Simulation summary

TaCr3Ag2S8 (space group P222_1, no. 17) by r²SCAN -> Ag 4d electron count per atom (filled states) 9.7, silver 4d band centre (filled states only, Fermi level at zero) -3.74 eV, Cr 3d electron count per atom (filled states) 4.7, chromium 3d band centre (filled states only, Fermi level at zero) -2.31 eV, Ta 5d electron count per atom (filled states) 3.5, S 3p electron count per atom (filled states) 4.7
gold(I) chloride (space group P4_2/ncm, no. 138) by r2SCAN+rVV10 -> electron density-of-states effective mass 1.5 m_0, CB effective density of states at 300 K 4.5e+19 per cm³, CB1–CB2 separation 0.39 eV, effective mass of holes 0.80 m_0, hole density-of-states effective mass 1.9 m_0, NV (300 K) 6.8e+19 per cm³
SrLaAuSe3 (space group P21/m) by r2SCAN+rVV10 -> enthalpy of formation -1.7 eV atom⁻¹
AuCuCaP (space group P4/nmm, no. 129) by r²SCAN -> bulk elastic modulus 78 GPa